First-principles data

Crystal; Case; Method; Remark; Result
free-standing ZrO2 slab (parent phase: polar orthorhombic Pca21, orientation: (101), cation layers: 8); polar axis [001], H2O-covered surfaces (4 H2O/37 Å² each); r2SCAN+rVV10; "not checked against measurements; it may have no barrier to the lower form; only metastable"; "average cation–OH bond length for 3-fold coordinated OH on the positive polar surface 2.29 Å; mean q_Bader of OH bound to 3 cations (P+ surface) -0.70 e; mean Bader charge of H2O bound to no cations (at the polarization's positive face) -0.02 e; average cation–H2O bond length for 1-fold coordinated H2O on the positive polar surface 2.31 Å; avg. Bader partial charge of H2O (bound to 1 cation, positive polar surface) -0.02 e"
freestanding ZnO thin film with (10-10) orientation and 6 cation layers derived from the wurtzite structure (P63mc); 2×1 supercell, 5 H2O adsorbed on each surface per 34 Å² cell; r2SCAN+rVV10; not checked against measurements; "average M–OH bond length for surface OH coordinated to 3 cations 2.02 Å; mean QTAIM charge of surface OH with 3 nearest-neighbour cations -0.65 e; mean net charge (Bader) on surface H2O with no bonded cation neighbours 0.00 e; ⟨M–H2O⟩ bond length for surface H2O on 1 metal center 1.98 Å; mean Bader charge of surface μ_1-H2O 0.01 e"
free-standing HfO2 slab (parent phase: monoclinic P21/c, orientation: (011), cation layers: 8); double-sided H2O adsorption, 2 per side per 37 Å² cell; r2SCAN+rVV10; not checked against measurements; "average M–OH bond length for surface OH coordinated to 3 cations 2.25 Å; mean QTAIM charge of surface OH with 3 nearest-neighbour cations -0.69 e"
a free-standing (11-20) film of 6 cation layers cut from α (corundum, R-3c) Al2O3; indexed on a 4.8 × 4.8 × 13.0 Å cell, with 4 HF taken up on each face per 36 Å² cell; r2SCAN+rVV10; not checked against measurements; "average M–OH bond length for surface OH coordinated to 3 cations 1.94 Å; mean QTAIM charge of surface OH with 3 nearest-neighbour cations -0.85 e; mean net charge (Bader) on surface H2O with no bonded cation neighbours 0.06 e"